DFT results

Within PBE0-D3(BJ), gaseous Fe(allyl)2 is found to have a shortest centre–ligand Fe–C bond length of 2.005 Å, a largest Fe-C separation between central Fe and a ligand C of 2.049 Å, a q(Fe) of the central atom, IAO of 0.99 e and a net atomic charge of the central iron atom by Bader partitioning of 0.88 e.

Within PBE0-D3(BJ), gaseous Fe(chd)(CO)3 (chd: 1,3-cyclohexadiene) is found to have a shortest centre–ligand Fe–C bond length of 1.754 Å, a largest Fe-C separation between central Fe and a ligand C of 2.087 Å, a q(Fe) of the central atom, IAO of 0.64 e and a net atomic charge of the central iron atom by Bader partitioning of 0.75 e.

gaseous Fe(CO)5⁺ (doublet, cation of: pentacarbonyliron) was studied in ωB97X-D3(BJ), where its min. Fe-C distance (centre to ligand) equals 1.894 Å, its max. central atom-ligand distance d(Fe-C) equals 1.940 Å, its minimum C-Fe-C angle equals 89 degrees and its θ_max(C–Fe–C) equals 168 degrees.

gaseous Fe(CO)3(CNMe)⁻ (doublet, anion of: tricarbonyl(methyl isocyanide)iron) was studied in ωB97X-D3(BJ), where its min. Fe-C distance (centre to ligand) equals 1.780 Å, its max. central atom-ligand distance d(Fe-C) equals 1.794 Å, its minimum C-Fe-C angle equals 99 degrees and its θ_max(C–Fe–C) equals 122 degrees.

gaseous Fe(allyl)⁺ (triplet, cation of: (allyl)iron) was studied in ωB97X-D3(BJ) (remark: a ground state's spin is unsure), where its min. Fe-C distance (centre to ligand) equals 2.038 Å and its max. central atom-ligand distance d(Fe-C) equals 2.062 Å.

Within ωB97X-D3(BJ), gaseous Fe(CO)4(PH3)⁺ (doublet, cation of: tetracarbonyl(phosphine)iron) is found to have a min. Fe-C distance (centre to ligand) of 1.871 Å, a max. central atom-ligand distance d(Fe-C) of 1.913 Å, an internuclear separation R(Fe–P) of 2.271 Å, a minimum C-Fe-C angle of 90 degrees, a θ_max(C–Fe–C) of 169 degrees and a smallest C–Fe–P bond angle of 88 degrees.

Within ωB97X-D3(BJ), gaseous Fe(CO)4(OH2)⁻ (doublet, in loosely held pieces, anion of: aquatetracarbonyliron) is found to have a shortest iron–carbon distance of 1.759 Å.